Computed values

Crystal, Symmetry, Theory, Cell volume per atom [Å³ per atom]
CaLaThB3N6, "P-1, #2", r2SCAN+rVV10, 12